Computed values

With r²SCAN+rVV10, we obtain for initially unpassivated cobalt (0001) surface with hydrogen adsorbed to an areal density of 19.0 atoms/nm² (0.63 nm² cell) (remark: from a provisional projection) a mean H-Co ICOHP (added H bonded to 3 Co, in an hcp hollow) of -1.40 eV and a mean H-Co bond order ICOBI (added H bonded to 3 Co, in an hcp hollow) of 0.19.